| compound | symmetry | theory | remark | ΔH_mix from the Fm-3m end members Pt and Ag [meV/atom] |
|---|---|---|---|---|
| Ag-Pt compound Ag₃Pt | Pm-3m, cubic | DFT-PBE | doubtful: it includes the strain energy of another functional's geometry | 10.28 |
| Ag-Pt compound AgPt | P4/mmm, tetragonal | DFT-PBEsol | doubtful: it includes the strain energy of another functional's geometry | 68.38 |